Crystal & Symmetry & Method & Calculated band gap [eV] \\
\hline
CdZn₂SSe₂ & P3m1 & GW (G0W0@PBE) & 1.95 \\
ordered Cd₀.₅Zn₀.₅SnSb₂ & I-4 & DFT-PBE & 0.00 \\